Computed values

| compound | functional | magnetic moment per atom [μB per atom] |
|---|---|---|
| perovskite KTaO3 | PBEsol | 0.00 |